First-principles data

| Formula | Case | Functional | Remark | Nuclear quadrupole coupling constant C_Q of ¹⁷O [MHz] |
|---|---|---|---|---|
| InGaZnO4 in the amorphous phase | O atom (bonded to 2 Ga and 1 Zn at 1.82 to 2.10 Å), quenched, defect-free, sample ID 2 | LAK on r2SCAN geometries | such values missed their lab check; a learned potential made the glass | 4.35 |